Calculated properties

Task: estimate the PBEsol result for AuAg (P-3m1, no. 164).
Answer: room-temperature resistivity 2.9 uOhm cm

Task: estimate the LDA result for Mg3Rh2Au (Cmmm, no. 65).
Answer: formation energy -0.56 eV per atom